First-principles data

compound & symmetry & system & theory & result \\
\hline
HfScZnGa & I-4m2 & on the lattice of HfTiZnGa & r2SCAN & lowest q = 0 optical phonon frequency ν_opt (minus sign if imaginary) 154.5 cm-1 \\
RuZr2Ti & I4/mmm & - & PBEsol & lowest q = 0 optical phonon frequency ν_opt (minus sign if imaginary) 115.5 cm-1; ρph(300 K) in the ab plane 24.29 uOhm cm; ρc (phonon-limited, 300 K) 46.15 uOhm cm; e-ph coupling constant 0.511; electron mean free path (EMFP) at room temperature 3.894 nm \\
ordered Cs0.4Na0.6H & C2/m & - & r2SCAN & lowest q = 0 optical phonon frequency ν_opt (minus sign if imaginary) 47.49 cm-1; relative permittivity εr (electronic contribution, averaged over directions) 3.023; n_avg (long-wavelength limit, mean over directions) 1.739 \\
Ni2PdVGe2 & P4mm & - & PBEsol & lowest q = 0 optical phonon frequency ν_opt (minus sign if imaginary) 97.83 cm-1 \\
AlB2-type Zn2Sc & - & -3% (0001) biaxial strain, out-of-plane dimension fixed & PET-OMat-S (machine-learned potential) & lowest q = 0 optical phonon frequency ν_opt (minus sign if imaginary) 113.8 cm-1 \\
ordered GeS0.4Se0.4Te0.2 & R3m & - & r2SCAN & lowest q = 0 optical phonon frequency ν_opt (minus sign if imaginary) 35.98 cm-1 \\
CsRbPb2Cl6 & Pmn21 & - & PET-OMat-S+D3(BJ) (machine-learned potential) & lowest q = 0 optical phonon frequency ν_opt (minus sign if imaginary) 20.51 cm-1 \\
Sr2La2S3OCl2 & Pm & - & PBEsol & lowest q = 0 optical phonon frequency ν_opt (minus sign if imaginary) 41.18 cm-1; relative permittivity εr (electronic contribution, averaged over directions) 3.272; n_avg (long-wavelength limit, mean over directions) 1.809 \\
Te3SeO8 & C2 & at a pressure of 4 GPa & PBEsol & lowest q = 0 optical phonon frequency ν_opt (minus sign if imaginary) 62.99 cm-1 \\
MgZr2ScN & P4/mmm & +2.4% equibiaxial strain in (001) & HISS & lowest q = 0 optical phonon frequency ν_opt (minus sign if imaginary) 182.9 cm-1 \\
In5P3Sb2 & R3m & - & PET-OMAD-S (machine-learned potential) & lowest q = 0 optical phonon frequency ν_opt (minus sign if imaginary) 27.90 cm-1 \\
La2SSeH2 & P-3m1 & - & MACE-MPA-0+D3(BJ) (machine-learned potential) & lowest q = 0 optical phonon frequency ν_opt (minus sign if imaginary) 88.43 cm-1 \\